{"compound": "TiO2(001) (anatase, initially bare) after HBr adsorption to a surface coverage of 3.1 per square nanometer", "system": "1.28 nm² slab cell", "method": "r2SCAN+rVV10", "remark": "a rebuilt layer, which a real surface needn't reach; the starting surface has a lower form", "energy of the highest occupied electronic state in the slab's upper half, with the vacuum level at zero [eV]": -7.70, "CBM of the slab's upper half vs. vacuum [eV]": -5.62}
{"compound": "gaseous SiN", "system": "name: silicon mononitride", "method": "binary-encounter-Bethe (BEB) theory on G0W0 levels//ωB97X-D3(BJ)", "remark": "not checked against measurements", "electron energy at the peak of the ionisation cross section [eV]": 64}
{"compound": "a-SiO2 with 4.1 surface OH sites per nm²", "system": "band of the Si-O stretch of OH bonded to Si (the lower in wavenumber of 2 such; one mode per cell) at the reacting site before the step O-H* + O-Si(nPr)Cl2* → (O)2Si(nPr)Cl* + HCl (earlier: Si(nPr)Cl3 binds at O-H and loses Cl as HCl), 1.5 nm² per periodic cell", "method": "rev-vdW-DF2", "remark": "one small patch, and a learned potential made the glass", "bond length averaged over the stretching bonds [Å]": 1.643}
{"compound": "Ta2AlC", "space_group": "P63/mmc", "system": "osmium atom occupying a carbon lattice site", "method": "r2SCAN", "local magnetic moment on Os [μ_B]": 0, "trace of the relaxation volume tensor [Å³]": 8.6, "shortest osmium-carbon distance [Å]": 2.12, "shortest osmium-tantalum distance [Å]": 2.58}
{"compound": "film of HfO2 on SiO2-covered Si(001)", "system": "O atom (bonded to 3 Hf at 2.04 to 2.18 Å; 2.2 Å from the defect's centre; 2.9 Å into the amorphous HfO2 from the SiO2/HfO2 interface nearest the channel's upper face) at an O vacancy (charge +2; 1.1 Å into the amorphous HfO2 from the SiO2/HfO2 interface nearest the channel's upper face) in a stack", "method": "HSE06 ΔSCF", "remark": "atoms' shifts narrowly missed their lab check; one small model of the interface; includes a wider rearrangement of the stack; a final state kept from drawing electrons into an empty level; includes this model's interface dipole", "O 1s core-level shift relative to the mean binding energy inside the defect-free amorphous SiO2 on the channel's upper face [eV]": -0.76}
{"compound": "unsupported monoclinic θ-Al2O3(001) film (C2/m, 4 cation layers)", "system": "hkl relative to a 11.8 Å × 2.9 Å × 5.6 Å cell, unpassivated", "method": "r2SCAN+rVV10", "remark": "this method missed its lab check; it may have no barrier to the lower form; only metastable", "percent change in the distance between cation planes 1 and 2 with respect to the bulk (counting from the side with the higher vacuum level) [%]": 1.4, "percent change in the distance between cation planes 2 and 3 with respect to the bulk (counting from the side with the higher vacuum level) [%]": 1.8, "percent change in the distance between cation planes 3 and 4 with respect to the bulk (counting from the side with the higher vacuum level) [%]": 4.1}
{"compound": "non-crystalline In-Ga oxide of metal composition In:Ga = 1:2", "system": "In atom (with a share of the trapped electrons; neighbours O at 2.10, 2.10 and 2.14 Å; nearest metal Ga at 2.54 Å; 4.96 Å from the defect) at interstitial H (charge -1; as a hydroxyl; nearest metals Ga at 2.4 Å, Ga at 2.4 Å, Ga at 2.5 Å, In at 2.6 Å and Ga at 3.1 Å)", "method": "r2SCAN", "remark": "not checked against measurements; a learned potential made the glass; metals trap two of the electrons, and in HSE06 such forms are almost never as stable as charge +1; includes a lasting rearrangement of the glass; without the cell's charged background, about 0.2 eV higher per unit of positive charge; with the core hole its sign may differ", "In 1s binding energy shift in the initial-state approximation, relative to the In mean in the pristine film [eV]": 0.10, "ΔEB(In 1s, initial state) with respect to the same site in the defect-free cell [eV]": 0.24}
{"compound": "ligand dissociation step Rh(hfac)(CO)(a) → Rh(CO)(a) + hfac(a) at the (100) face of Rh", "system": "hfac: hexafluoroacetylacetonate", "method": "harmonic transition-state theory on RPBE//rev-vdW-DF2", "log10(kf/s⁻¹) at 200 °C": 1.8, "log10(kf/s⁻¹) at 300 °C": 3.7, "log10(kf/s⁻¹) at 400 °C": 5.1, "300 °C reverse rate constant per site at unit coverages, log10(k/s⁻¹)": 5.9}
{"compound": "dissociation of adsorbed SiCl4 into SiCl3* and Cl* on Si-terminated WSi2(112) (tetragonal phase) bearing 9.6 CO per nm²", "system": "slab cell with a surface area of 1.24 nm²", "method": "harmonic transition-state theory on r2SCAN+rVV10//rev-vdW-DF2", "remark": "the same calculation in rev-vdW-DF2 missed its lab check on clean surfaces' barriers; the layer has a lower arrangement that the search missed; the barrier may be too high, as the path starts above the reactants' lowest state; the surface itself rearranges; counts from the reactant's rearranged layer; the top may be too high, as its layer is in a higher form than the reactant's; the search may have missed a lower arrangement of the layer; may include a further rebuilding of the surface; the layer is metastable; the barrier may be too low, as DFT didn't follow the whole path; may be too fast, as any rise to the separated fragments isn't counted", "base-10 logarithm of the reaction probability per incident gas molecule at 300 °C, if not blocked by the layer": -16.3}
{"compound": "the reactant complex of the gas-phase protolysis MoOCl3 + (CH3)2NNH2 → MoO(CH3N(CH3)NH)Cl2 + HCl", "system": "doublet", "method": "ωB97X-D3(BJ)", "entropy with respect to the infinitely separated reactants (298 K, 1 bar) [J/(mol K)]": -202.2, "sum of Hirshfeld charges on the atoms of the first reactant [e]": -0.22, "net unpaired spin population on the atoms from the first reactant": 0.98}
{"compound": "Ni(dmap)2 adsorbed on Ni/Si-terminated NiSi(111) precovered with 10.4 O per nm²", "system": "1.54 nm² cell, dmap: 1-dimethylamino-2-propoxide", "method": "r2SCAN+rVV10//rev-vdW-DF2", "remark": "the same calculation in rev-vdW-DF2 missed its lab check on clean surfaces; the surface itself rearranges; the layer rearranges into a lower form than its reference; an adsorbed state may be short-lived; the layer has a lower arrangement that the search missed; may include a further rebuilding of the surface; the clean surface was searched harder than the layer; it binds differently on the clean surface", "shift in adsorption energy vs. the clean surface (positive if weaker) [eV]": 1.37}
{"compound": "β-Si3N4(0001) surface with 6.0 NH2/nm² and 6.0 NH/nm²", "system": "reaction N-SiHCl2* + NH2 → N-SiHCl(NH2)* + Cl (ligand's substitution by a radical; following N-H* + SiHCl3 → N-SiHCl2* + HCl; the grafted Si is bonded to one NH of the surface), in-plane supercell area 1.50 nm²", "method": "transition-state theory on r2SCAN+rVV10", "remark": "not checked against measurements; a barrierless path may exist; a higher saddle may lie on the way; a lower path may exist; the products lie above the transition state", "decadic logarithm of the rate per available site in 1/s, from the gas phase over the barrier, at 1 Torr and 200 °C": -0.1, "decadic logarithm of the rate per available site in 1/s, from the gas phase over the barrier, at 1 Torr and 300 °C": 0.4, "decadic logarithm of the rate per available site in 1/s, from the gas phase over the barrier, at 1 Torr and 400 °C": 0.7}
{"compound": "amorphous oxide with a metal composition of In:Ga:Zn = 1:2:1", "system": "O atom (bonded to 2 In and 2 Ga; 3.64 Å from the defect) at interstitial H (charge +1; as a hydroxyl; nearest metals Ga at 2.3 Å, In at 2.6 Å, Ga at 2.8 Å, Ga at 2.8 Å and Ga at 2.9 Å)", "method": "HSE06 on r2SCAN geometries", "remark": "such values missed their lab check; a learned potential made the glass", "¹⁷O QCC (C_Q) [MHz]": 1.80}
{"compound": "initial complex of SiH3I with AlH3 on the gas-phase ligand-exchange pathway to SiH4 + AlH2I", "system": "2S+1 = 1", "method": "r2SCAN-D4//ωB97X-D3(BJ)", "remark": "not checked against measurements", "298 K enthalpy referenced to the isolated reactants [kJ/mol]": -35.3}
{"compound": "clean AlAs(110) slab", "system": "reaction H2Se(g) → SeH* + H* (dissociative adsorption; SeH goes to the Al atom and H to the As atom) at two bonded surface atoms (bare Al and bare As), A_cell = 1.36 nm²", "method": "transition-state theory on r2SCAN+rVV10", "remark": "this method missed its lab check on barriers", "decadic logarithm of the rate of passage over the barrier (s⁻¹ per empty site) starting from gas at 1 Torr and 550 °C": 4.5, "decadic logarithm of the rate of passage over the barrier (s⁻¹ per empty site) starting from gas at 1 Torr and 700 °C": 4.2, "log10 k for the surface reaction of the adsorbed reactant (k in s⁻¹, 400 °C)": 8.0, "log10 k for the surface reaction of the adsorbed reactant (k in s⁻¹, 550 °C)": 8.9, "log10 k for the surface reaction of the adsorbed reactant (k in s⁻¹, 700 °C)": 9.6}
{"compound": "A-type La2O3", "system": "aluminum atom occupying a lanthanum lattice site, charge -1, Cs but nearly C3v symmetry, local vibrational mode: the 2nd highest of 4", "method": "PBEsol at r2SCAN's lattice", "remark": "its lab check passed, but had no case like this", "harmonic wavenumber ν̃ [cm-1]": 655}
{"compound": "perovskite BaZrO3 with 4 Ca for Ba in 8 formula units", "system": "one quasi-random cell, stress-free, space group Pm", "method": "r2SCAN+rVV10", "remark": "not checked against measurements", "greatest distance of any Ba atom from its ideal site [Å]": 0.10}
{"compound": "zircon-type ZrSiO4", "system": "phosphorus atom occupying a silicon lattice site neighboring hydrogen in an interstitial position, lowest-energy structure taken separately for each charge", "method": "DD-r2SCAN", "remark": "the pair may not be bound; not checked against measurements", "lowest diagonal component of the elastic dipole tensor in its principal axes, for charge state +2 and a Fermi level at the valence band edge (positive if it swells the crystal) [eV]": -2.0, "P2 (principal elastic dipole components ordered P1 ≤ P2 ≤ P3, positive = expansive), q = +2, EF = E_VBM [eV]": -0.2, "largest elastic dipole eigenvalue at charge +2, Fermi energy at the valence-band maximum (positive if the lattice expands) [eV]": 5.7}
{"compound": "hydroxylated (111) surface of bixbyite-type Y2O3, bearing 3.1 bridging OH groups per square nanometre", "system": "reaction O-H* + O-Y(C5H5)2* → (O)2Y(C5H5)* + CpH (later ligand exchange; following O-H* + YCp3 → O-Y(C5H5)2* + CpH; the grafted Y is bonded to one O and one OH of the surface), in-plane supercell area 1.94 nm²", "method": "rev-vdW-DF2//r2SCAN+rVV10", "remark": "not checked against measurements; includes a rearrangement after desorption", "ΔE_des of the gaseous product [eV]": -0.19}
{"compound": "amorphous oxide with a metal composition of In:Ga:Zn = 10:1:1", "system": "In atom (bonded to 5 O; 3.49 Å from the defect) at interstitial H (charge -1; as H on metal; nearest metals In at 1.7 Å, Zn at 2.2 Å, Ga at 3.0 Å, In at 3.1 Å and In at 3.5 Å)", "method": "r2SCAN", "remark": "not checked against measurements; a learned potential made the glass; usually not the lowest form at this charge; includes a lasting rearrangement of the glass; without the cell's charged background, about 0.2 eV higher per unit of positive charge; with the core hole its sign may differ", "In 1s binding energy shift in the initial-state approximation, relative to the In mean in the pristine film [eV]": 0.19, "ΔEB(In 1s, initial state) with respect to the same site in the defect-free cell [eV]": 0.01}
{"compound": "SnO2(110) (rutile, fluorinated, F coverage 9.3 nm⁻²)", "system": "reaction Sn* + 4 F* + H(Me2amd)(g) → Sn vacancy + SnF3(Me2amd)(g) + HF(g) (Me2amd = N,N'-dimethylacetamidinate) at a top Sn atom (originally bonded to 5 O and 1 F), 1.29 nm² slab cell", "method": "rev-vdW-DF2//r2SCAN+rVV10", "remark": "r2SCAN+rVV10 missed its lab check on which materials etch; sensitive to the slab's thickness", "energy change of the overall reaction per etched atom [eV]": 4.06}
{"compound": "non-crystalline SiBCN with 8 atom % H (represented by Si28B24N54C8H10)", "system": "reaction Si-C + CH3OH → Si-OCH3 + H-C of one molecule with one Si-C bond, at one 1.82 Å bond picked for a low transition state, with the attacked Si bonded to 3 N and 1 C, and the leaving C to 1 B and 2 Si at angles of 106° and 133° to the bond, in the product", "method": "r2SCAN+rVV10", "remark": "the glass is a bond-switching model; other bonds change too; the attacked bond doesn't fully break", "Bader effective charge of the Si being attacked [e]": 3.08, "Bader charge on the leaving C atom [e]": -2.02, "atoms-in-molecules (AIM) net charge of the molecule's oxygen [e]": -1.35, "q_Bader(transferred H) [e]": 0.07}
{"compound": "amorphous Ga-Zn oxide (Ga:Zn = 1:5)", "system": "Zn atom (bonded to 4 O; 3.77 Å from the defect) at interstitial H (charge +1; as a hydroxyl; nearest metals Zn at 2.5 Å, Ga at 2.5 Å, Zn at 2.5 Å, Zn at 2.6 Å and Zn at 2.7 Å)", "method": "r2SCAN", "remark": "not checked against measurements; a learned potential made the glass; without the cell's charged background, about 0.2 eV higher per unit of positive charge; with the core hole its sign may differ", "Zn 1s binding energy shift in the initial-state approximation, relative to the Zn mean in the pristine film [eV]": 0.28, "ΔEB(Zn 1s, initial state) with respect to the same site in the defect-free cell [eV]": -0.01}
{"compound": "amorphous In-Zn oxide (In:Zn = 1:5)", "system": "Zn atom (bonded to 4 O at 1.93 to 2.09 Å), defect-free, quenched sample 4", "method": "HSE06 on r2SCAN geometries", "remark": "such values missed their lab check; a learned potential made the glass", "⁶⁷Zn C_Q [MHz]": -26.4}
{"compound": "gaseous dichloro(methyl)aluminium (AlMeCl2)", "system": "Cl atom (bonded to Al; one of 2 alike), isolated gas-phase molecule", "method": "CCSD(T) with a fixed core hole on r2SCAN+rVV10 geometries", "remark": "its lab check passed, but lacked some of these elements", "Cl 2p3/2 BE shift (reference: Cl attached to H in HCl vapor) [eV]": -1.43}
{"compound": "RuAl", "space_group": "Pm-3m", "system": "ruthenium atoms randomly occupying aluminum lattice sites, starting from ferromagnetic order, with defects on 24% of aluminum positions, or 11.8 out of 100 sites in the crystal", "method": "PBEsol", "shortest Al–Al distance [Å]": 2.81, "minimum Al–Ru nearest-neighbor distance [Å]": 2.46, "shortest Ru–Ru distance [Å]": 2.47}
{"compound": "the gas-phase oxidative addition Ru(CO)4 + HF → RuHF(CO)4", "method": "ωB97M-V//ωB97X-D3(BJ)", "transmission coefficient κ (Eckart tunneling, highest TS, 100 °C)": 3.6, "transmission coefficient κ (Eckart tunneling, highest TS, 200 °C)": 2.1, "transmission coefficient κ (Eckart tunneling, highest TS, 300 °C)": 1.6, "transmission coefficient κ (Eckart tunneling, highest TS, 400 °C)": 1.4}
{"compound": "wurtzite AlN", "system": "lithium atom occupying an aluminum lattice site neighboring a nitrogen vacancy defect, charge -2, spin 1/2, about Cs symmetry, nucleus: Al with 3 N at 1.92 to 1.96 Å, 2.99 Å from the atom with the most spin, mean of 2 alike", "method": "DD-PBE0 on HSE06 geometries", "remark": "the sign means little, as η is near 1", "²⁷Al quadrupolar coupling constant [MHz]": -4.87}
{"compound": "non-crystalline In-Zn oxide of metal composition In:Zn = 2:1", "system": "O atom (of a hydroxyl; neighbours In at 2.22 Å (which has 5 O), In at 2.30 Å (5 O), In at 2.44 Å (6 O); H at 0.975 Å; 0.98 Å from the defect) at two interstitial H from a split H2 (charge 0; as one H on metal and a hydroxyl; the metals nearest to either H are Zn at 1.7 Å, In at 2.1 Å, In at 2.6 Å, In at 2.8 Å and In at 2.9 Å)", "method": "HSE06 ΔSCF on r2SCAN geometries", "remark": "a learned potential made the glass", "O 1s core-level binding energy shift relative to the O average in the defect-free film [eV]": 1.64}
{"compound": "H-decorated V_O near the interface between the (001) face of monoclinic HfO2 and amorphous SiO2", "system": "at a depth of 5.9 Å in monoclinic HfO2 from interface 1", "method": "r2SCAN", "remark": "one site in one model; shallow levels aren't counted; the passivant doesn't stay bonded at the defect; includes a wider rearrangement of the stack; its depth differs with its charge", "preferred charge state with EF at the top of the valence band of monoclinic HfO2 [e]": 3, "most stable charge state with the Fermi level at the conduction-band minimum of monoclinic HfO2 [e]": -1}
{"compound": "W", "space_group": "Im-3m", "system": "O atom adsorption on the (110) surface, O adsorbed at the step and coordinated to 2 W in the edge row, on unreconstructed stepped (5 4 -1) with 11.6 Å terraces and steps parallel to [1-11], one O every 8.2 Å along the step", "method": "PBEsol", "z − z(unrelaxed step edge) [Å]": 1.12, "in-plane offset Δx from the unrelaxed step edge in the step-down direction [Å]": 0.59, "shortest oxygen-tungsten distance [Å]": 1.92}
{"compound": "gas-phase addition Mo((CH3)3CN)2Cl2 + SiH4 → Mo((CH3)3CNH)((CH3)3CN)(SiH3)Cl2", "method": "ωB97M-V//ωB97X-D3(BJ)", "remark": "not checked against measurements", "Δ‡H at 298 K (singlet PES, referenced to separated reactants) [kJ/mol]": 121.5}